First-principles data

According to DFT-HSE06, a disordered solid solution of YxHo1−xN (x = 0.492) (space group Fm-3m) (remark: 4f levels left out) has a theoretical minimum direct band gap of 1.46 eV and a theoretical bowing constant of the band gap of -0.01 eV.